Calculated properties

- AuCu4Ni (No. 12): r2SCAN electron occupation of the 3d subshell per nickel atom 9.0, occupied Ni 3d band center relative to the Fermi level -1.23 eV, electron occupation of the 3d subshell per copper atom 9.8, occupied Cu 3d band center relative to the Fermi level -2.76 eV, electron occupation of the 5d subshell per gold atom 9.7, occupied Au 5d band center relative to the Fermi level -5.17 eV
- Ca7La4Ge6 (C2/m): r2SCAN net magnetic moment μ 0.00 Bohr magnetons per atom
- NaAgCaBr4 (Imma): r²SCAN+rVV10 shifted to the HSE06 gap na(589 nm) 1.81, b-axis refractive index at 589 nm 1.84, RI at 589 nm (along c) 1.83
- Sn2Rh4NiLa (No. 166): r²SCAN with spin–orbit coupling Ni orbital magnetic moment (spin quantization axis along c) 0.048 μ_B, Ni orbital magnetic moment (spin quantization axis along a) 0.059 μ_B